Computed values

Within r2SCAN on HSE06 geometries, Hg on Hf's site in monoclinic HfO2 (P21/c) (charge -1, spin 1/2, about C1 symmetry, nucleus: Hf with 7 O at 2.05 to 2.26 Å, 2.08 Å from the atom with the most spin) is found to have a net spin on the atom (in its Voronoi cell) of -0.004 electrons.
A vanadium dopant on a Si site neighboring a F dopant on a C site in 4H-silicon carbide (P6$_{3}$mc) (4H polytype, charge +1, spin 3/2, on the hexagonal site of C and the quasi-cubic site of Si, about C1 symmetry, nucleus: Si with 4 C at 1.87 to 1.89 Å, 5.31 Å from the atom with the most spin) was studied in r2SCAN on HSE06 geometries (remark: this charge is never the stable one; a state with opposed spins is lower; the ground state is unsure), where its net spin on the atom (in its Voronoi cell) equals 0.026 electrons.